When P incorporated on the Al sublattice (PAl) in aluminum nitride (charge +1, spin 1/2, about Cs symmetry, nucleus: Al with 4 N at 1.87 to 1.98 Å, 2.86 Å from the atom with the most spin, mean of 2 alike) is calculated with DD-PBE0 on HSE06 geometries (remark: this charge is never the stable one; the isotropic part lacks core polarization), the isotropic ²⁷Al hyperfine coupling a is -8.72 MHz and the axial ²⁷Al hyperfine coupling b (A∥ = a + 2b) is 2.79 MHz. When C on Al's site in α-Al2O3 (R-3c) (charge +2, spin 1/2, about C1 symmetry, nucleus: Al with 6 O at 1.83 to 1.97 Å, 1.86 Å from the atom with the most spin) is calculated with DD-PBE0 on HSE06 geometries (remark: the isotropic part lacks core polarization), the isotropic ²⁷Al hyperfine coupling a is -26.6 MHz and the axial ²⁷Al hyperfine coupling b (A∥ = a + 2b) is 1.25 MHz.